With r²SCAN+rVV10, we obtain for the reaction O-H* + MoO2Cl2 → O-MoO2Cl* + HCl at a full inhibitor layer of 1,3-dimethylimidazol-2-ylidene (bound by IMe + H* → C5H9N2*; 0.7 per nm²) on amorphous SiO<sub>2</sub> surface with an OH density of 4.1 nm⁻² (cell footprint 1.45 nm²) (remark: one patch of a glass that a learned potential made; the slab has a lower form) a reacting H-Cl distance at the transition state of 1.46 Å, a shorter reacting Mo-O distance at the transition state of 1.99 Å, a longer forming-or-breaking Mo-O distance at the TS of 2.46 Å, a reacting O-H distance at the transition state of 1.31 Å and a reacting Mo-Cl distance at the transition state of 3.13 Å.